MgAg2GeSe4 in I-4 by DFT-LDA (remark: doubtful: the gap is so narrow that the bands may be inverted) => hole mass (harmonic mean over directions) 0.128 m_e